C<sub>20</sub>H<sub>16</sub>Cl<sub>4</sub>Cu<sub>4</sub>As<sub>4</sub> [P-1, No. 2] by rVV10 → average volume per atom 12.9 Å^3/atom
Hg<sub>2</sub>MgTe<sub>3</sub> [Cc, No. 9] by SevenNet-0 (machine-learned potential) → average volume per atom 36.2 Å^3/atom
delafossite CuScO<sub>2</sub> [R-3m, No. 166], +4.5% biaxial strain in the (11-20) plane, other dimensions held by DFT-PBEsol → m<sub>e</sub>* 0.66 m0
Al<sub>3</sub>IrNb<sub>2</sub> [P6<sub>3</sub>/mmc, No. 194] by rev-vdW-DF2 (remark: doubtful: it includes the strain energy of another functional's geometry) → formation energy from the elements -0.62 eV/atom
In<sub>3</sub>AgHf<sub>4</sub> [I4/mmm, No. 139] by BEEF-vdW → average volume per atom 21.4 Å^3/atom
AgLaSbF [P4/nmm, No. 129] by DFT-r2SCAN → ρ<sub>calc</sub> 7.516 g/cm3, mean NN distance 2.741 angstrom, unit cell dimension a 4.297 angstrom, unit-cell edge length c 9.275 angstrom, average of the 4 shortest interatomic distances from the Sb site 2.858 angstrom
RhNiMnTa [I-4m2, No. 119] by DFT-HSE06 (remark: doubtful: it relaxed to a cell whose proportions differ from the given one's by over 8%) → average volume per atom 14.2 Å^3/atom
HfPd7 [Fm-3m], at 1.5 GPa by DFT-r2SCAN → D(E) averaged from about 0.2 eV below to about 0.2 eV above E<sub>F</sub> 0.802 states/eV per atom
C4H7I2NS2 [Cc], at 2.5 GPa by r2SCAN+D3(BJ) → lowest ω<sub>opt</sub>(Γ) (< 0 if imaginary) 44.41 cm⁻¹
CdMg<sub>3</sub>O<sub>4</sub> [Cmmm, No. 65] by DFT-PBEsol → m<sub>e</sub>* 0.27 m0
Sb [Imma, No. 74] by HSE12 → calculated band gap 0.00 eV; vs measured: Sb (amorphous): band gap 0.1 eV
Tl<sub>3</sub>Fe [P4<sub>2</sub>/mnm, No. 136] by DFT-PBEsol → magnetic moment 0.53 μ_B/atom
Cd5S4Se [I4/m], +2% uniaxial strain along [001] by HSE03 → calculated band gap 0.73 eV
HfMnSb [P4/nmm] by r2SCAN+rVV10 (remark: doubtful: it includes the strain energy of another functional's geometry) → formation energy from the elements -0.22 eV/atom
Mg<sub>4</sub>SrBa<sub>3</sub> [P4/mmm, No. 123], -1.5% uniaxial strain along [001] by DFT-PBEsol (remark: doubtful) → strain energy E<sub>s</sub> 0.061 meV atom⁻¹
Bi<sub>3</sub>Al<sub>2</sub>Ga [P3m1, No. 156] by DFT-PBEsol (remark: without LO-TO splitting) → top zone-centre optical mode 292 cm⁻¹